Calculated properties

- gaseous WF5Cl, name: chloropentafluorotungsten: binary-encounter-Bethe (BEB) theory on G0W0 levels//ωB97X-D3(BJ) (remark: not checked against measurements) maximum total EI cross section 12.5 Å², electron energy at the peak of the ionisation cross section 105 eV